Simulation summary

With PBE+D3(BJ), we obtain for a two-dimensional crystal of TaNbWSe₄S₂ (Cm, No. 8) (layer count 1) (remark: doubtful) an ionization energy of 5.5 eV. Calculations on a two-dimensional crystal of tetradymite-type Sb₂SeTe₂ (R3̄m, No. 166) (2 monolayers) with PBE+D3(BJ) yield an ionization energy of 4.7 eV.